{"formula": "ScBiFe₂O₆", "sg": "R3", "xc": "PBE", "remark": "doubtful", "orientationally averaged effective hole mass (harmonic average) [m₀]": 1.451}
{"formula": "CaSrHf₂O₆", "sg": "P4/mmm", "xc": "r2SCAN", "V/N [Å³ per atom]": 13.7}
{"formula": "Sr₂MnB₆O₁₂", "sg": "R-3", "xc": "r2SCAN", "maximum atom-resolved spin moment [μB]": 4.590}
{"formula": "Ru₄GeSi₃", "sg": "R3", "case": "-4.5% (0001) biaxial strain, out-of-plane dimension fixed", "xc": "r2SCAN", "E_strain [meV per atom]": 102.1, "half-trace of the in-plane stress tensor (compression negative) [GPa]": -30.34}
{"formula": "Cs₄InNbBr₁₂", "sg": "R-3m", "xc": "PBE", "V/N [Å³ per atom]": 40.3}
{"formula": "Ga2AlAs3", "sg": "P3m1", "case": "-2.25% biaxial strain in the (0001) plane", "xc": "rSCAN", "calculated smallest direct gap [eV]": 1.423}
{"formula": "Ag3In4", "sg": "I4/mmm", "case": "-3% biaxial strain in the (001) plane", "xc": "PBE+D3(BJ)", "calculated Eg [eV]": 0.00}
{"formula": "Ni2SSe", "sg": "R-3m", "xc": "MACE-MPA-0 (machine-learned potential)", "V/N [Å³ per atom]": 14.3}
{"formula": "TiTa₄NbC₆", "sg": "Cm", "xc": "PBE", "distance from carbon to the closest atom in its first coordination shell [Å]": 2.184, "d_max from C to its first coordination shell [Å]": 2.271}
{"formula": "Tl₂BiSbTe₄", "sg": "C2/m", "case": "+0.75% [100] uniaxial strain", "xc": "PET-OMat-S (machine-learned potential)", "E_strain [meV per atom]": 0.124, "uniaxial stress σ (positive in tension) [GPa]": 0.157}
{"formula": "ZrSnS2Se2", "sg": "Pm", "xc": "PBE+D3(BJ)", "E_form [eV per atom]": -0.91}
{"formula": "Ba2BiNbO6", "sg": "P4/mmm", "xc": "SevenNet-l3i5 (machine-learned potential)", "lowest optical-branch frequency at the BZ center (negative for an imaginary mode) [cm-1]": -196.7}
{"formula": "MnFeP₂Se₆", "case": "free-standing 2D crystal", "xc": "PBEsol", "maximum atom-resolved spin moment [μB]": 4.003}
{"formula": "DyMo₂Co₁₀", "sg": "Immm", "xc": "PBE", "cell parameter a [Å]": 4.667, "cell parameter along the b axis [Å]": 8.415, "unit-cell parameter c [Å]": 8.421}
{"formula": "LiInO2", "sg": "P-6m2", "case": "at 4 GPa, started as P-6m2", "xc": "PBE", "calculated smallest direct gap [eV]": 1.002}
{"formula": "tungsten trisulfide (WS₃)", "sg": "Pm-3m", "case": "+1.2% isotropic strain within the (111) plane", "xc": "optB88-vdW", "remark": "without LO-TO splitting", "ω_max(Γ) [cm-1]": 350}
{"formula": "Mg₄SSe₂Te", "sg": "Pm", "xc": "PBEsol", "E_form [eV per atom]": -1.16}
{"formula": "Sn₂GeSiO₈", "sg": "R3m", "xc": "LAK", "remark": "doubtful: it includes the strain energy of another functional's geometry", "E_form [eV per atom]": -1.90}
{"formula": "NbCoTe2", "case": "sheet, -1% biaxial strain in its plane", "xc": "PBEsol", "mean distance to the closest neighbouring atom [Å]": 2.508, "vertical height h between the lowest and highest atoms [Å]": 4.702, "distance from cobalt to the closest atom in its first coordination shell [Å]": 2.448, "d_max from Co to its first coordination shell [Å]": 2.818}
{"formula": "Nb2Se5", "sg": "P2/m", "case": "at 2 GPa", "xc": "PBEsol", "V/N [Å³ per atom]": 26.6}
{"formula": "Ca3Ga2O5Cl2", "sg": "I4/mmm", "case": "+2% uniaxial strain along [110]", "xc": "SevenNet-0+D3(BJ) (machine-learned potential)", "V/N [Å³ per atom]": 14.1}
{"formula": "PbCdSe₂", "sg": "R3m", "xc": "PET-MAD-S 1.6 (machine-learned potential)", "V/N [Å³ per atom]": 33.7}
{"formula": "Li2PbSn", "sg": "P4/mmm", "case": "+3% uniaxial strain along [110], other dimensions held", "xc": "PBE", "mean distance to the closest neighbouring atom [Å]": 3.068, "distance from lead to the closest atom in its first coordination shell [Å]": 3.068, "d_max from Pb to its first coordination shell [Å]": 3.068}
{"formula": "TiCr₂NbO₈", "sg": "Cmmm", "case": "same cell size and shape as TiRu₂NbO₈", "xc": "optB88-vdW", "magnetic moment [μB per atom]": 0.42}